r2SCAN run on tetragonal ordered Sn0.75Ge0.25 (space group P-4m2), neutral tin self-interstitial (Sn_i), biaxially strained by -1.6% in the (001) plane, cell of 32 atoms finished: average DOS within approximately ±0.4 eV of the Fermi level = 0.226 states/eV per atom
MS2 run on rhombohedral Ga2NP(11-20) surface (space group R3m), thickness t = 5.3 Å (remark: doubtful: it includes the strain energy of another functional's geometry) finished: surface energy σ = 0.80 J m-2
rev-vdW-DF2 run on alpha-SnSe (space group Pnma), sheet, 2 layers (remark: doubtful) finished: cleaving energy = 0.48 J m-2
LDA run on hexagonal Mg2PtSi(10-10) surface (space group P63/mmc), thickness t = 7.4 Å (remark: doubtful: the k-mesh, or the interpolation on it, may be too coarse) finished: average DOS within approximately ±0.2 eV of the Fermi level = 0.436 states/eV per atom
r2SCAN run on tetragonal PdAuPb4 (space group I422) (remark: doubtful: the cell and its end members may not have kept one structure) finished: E_mix (ref. PdPb2 and AuPb2, both I4/mcm) = 9.694 meV per atom
PBE run on Ge2BiSbTe2Se3 (space group Cm) finished: density = 5.926 g/cc, average nearest-neighbor distance = 2.687 angstrom, cell length a = 13.49 angstrom, b = 5.946 angstrom, lattice parameter c = 9.454 angstrom, conventional unit-cell parameter β = 134.3 deg
EAM (force field) run on L10 AgAu (space group P4/mmm) finished: cell volume per atom = 16.8 Å3/atom
PBE run on hexagonal YMn6Sn2Si2Ge2 (space group P6/mmm) finished: magnetization M = 0.91 μB per atom